Calculated properties

| crystal | space group | case | theory | r_min(W–As), charge state q = +1 [Å] | tungsten displacement from the lattice site in the +1 charge state [Å] | r_min(W–As), charge state q = -1 [Å] | tungsten displacement from the lattice site in the -1 charge state [Å] |
|---|---|---|---|---|---|---|---|
| Ga7AlAs8 | F-43m | W on Al's site, an ordered alloy | r²SCAN | 2.46 | 0.03 | 2.42 | 0.01 |